Simulation summary

Task: estimate the rigid-ion Morse (force field) result for Ba$_3$NiO$_4$ in R$\bar{3}$c (under uniaxial strain of +1.2% in the [11$\bar{2}$0] direction).
Answer: strain energy 0.715 meV atom⁻¹ and uniaxial tensile stress (negative in compression) 1.000 GPa